Calculated properties

rhombohedral BaLa₂Ga₅ in R-3m by a learned potential, on slabs that it relaxed and DFT didn't => weighted surface energy ⟨γ⟩ from the Wulff construction (slabs optimised with an ML potential, not with DFT) 0.63 J/m2, area fraction of the dominant facet family in the Wulff shape (MLIP-relaxed slabs, no DFT relaxation) 62 %, equilibrium crystal shape (ECS) flatness (slabs relaxed by ML potential, not DFT) 3.23, elongation of the Wulff polyhedron based on surface slabs relaxed by a machine-learned force field instead of DFT 1, Wulff particle sphericity Ψ (surface slabs relaxed by a machine-learning force field, not DFT) 0.73
hexagonal Mg₂Zr₃Sb₃ in P6₃/mcm, face: (0 0 1) by a learned potential, on slabs that it relaxed and DFT didn't => weighted surface energy ⟨γ⟩ from the Wulff construction (slabs optimised with an ML potential, not with DFT) 0.75 J/m2, area fraction of the dominant facet family in the Wulff shape (MLIP-relaxed slabs, no DFT relaxation) 61 %, equilibrium crystal shape (ECS) flatness (slabs relaxed by ML potential, not DFT) 1, elongation of the Wulff polyhedron based on surface slabs relaxed by a machine-learned force field instead of DFT 1.18, Wulff particle sphericity Ψ (surface slabs relaxed by a machine-learning force field, not DFT) 0.91, A({001})/A_total in the Wulff construction (slabs relaxed by MLIP only, not DFT) 4 %
Y3O4F in R-3m by a learned potential, on slabs that it relaxed and DFT didn't => weighted surface energy ⟨γ⟩ from the Wulff construction (slabs optimised with an ML potential, not with DFT) 0.81 J/m2, area fraction of the dominant facet family in the Wulff shape (MLIP-relaxed slabs, no DFT relaxation) 52 %, equilibrium crystal shape (ECS) flatness (slabs relaxed by ML potential, not DFT) 2.11, elongation of the Wulff polyhedron based on surface slabs relaxed by a machine-learned force field instead of DFT 1, Wulff particle sphericity Ψ (surface slabs relaxed by a machine-learning force field, not DFT) 0.77
orthorhombic niobium(V) oxide (Nb₂O₅) in Pmmn by a learned potential, on slabs that it relaxed and DFT didn't => weighted surface energy ⟨γ⟩ from the Wulff construction (slabs optimised with an ML potential, not with DFT) 0.91 J/m2, area fraction of the dominant facet family in the Wulff shape (MLIP-relaxed slabs, no DFT relaxation) 27 %, equilibrium crystal shape (ECS) flatness (slabs relaxed by ML potential, not DFT) 1.11, elongation of the Wulff polyhedron based on surface slabs relaxed by a machine-learned force field instead of DFT 1.29, Wulff particle sphericity Ψ (surface slabs relaxed by a machine-learning force field, not DFT) 0.91